[LDA + Kubo-Greenwood on PBEsol geometries] Al (Fm-3m), randomly placed Ar atoms on Al sites, 5.8 per 100 lattice sites, atoms at rest, averaged over directions (remark: the lattice partly rebuilt itself on relaxing; a cell changed shape, which a film might not allow): residual resistivity = 32.8 μΩ cm, residual resistivity per defect concentration = 5.7 μΩ cm per % of sites
[rev-vdW-DF2] Si(111), with one OH on each top Si atom, ordered monolayer of the aminosilane C14H16F17NSi (O-H* + R-SiMe2(NMe2) → O-SiMe2R* + HNMe2, R = 1H,1H,2H,2H-perfluorodecyl), areal density 3.13 nm⁻², 2-molecule supercell (remark: this kind of calculation missed its lab check; such changes were mostly too negative): change in work function on coating (the step in the vacuum level, with no band bending) = 0.74 eV
[HSE06 ΔSCF on r²SCAN+rVV10 geometries] hydroxylated β-Ga2O3(010) surface with 5.8 terminal and 5.8 bridging OH groups per nm², C atom (in C2H3O2; bonded to 2 O and C) of the adsorbed product of the step OH* + AcOH → OAc* + H2O, surface coverage 0.73 nm⁻² (remark: not checked against measurements; the product may have lower forms; less sure, as electrons probably drifted into a level that the hole pulls down): core-level C 1s binding-energy shift (relative to C bonded to 2 O and C in gaseous AcOH) = -1.35 eV
[r²SCAN+rVV10] dicobalt hexacarbonyl tert-butylacetylene adsorbed on clean W(110), adsorbed as the whole molecule, 0.67 per square nanometre (remark: partly dissociated, with a bond stretched by over 18%): shortest bond from adsorbate H to surface W = 2.15 Å, largest change in Co-C bond length on adsorption = 2.444 Å, largest change in Co-Co bond length on adsorption = 0.437 Å